{"formula": "Ni2 Pt1(010)", "sg": "Cmcm", "case": "11.0 Å film", "xc": "r²SCAN+rVV10", "average DOS within approximately ±0.2 eV of the Fermi level [states/eV per atom]": 1.022, "largest atomic spin magnetic moment [Bohr magnetons]": 0.960}
{"formula": "Al5 Co2 Rh1 Ru2", "sg": "Pm", "xc": "WC", "remark": "doubtful: it includes the strain energy of another functional's geometry", "E_f [eV atom⁻¹]": -0.72}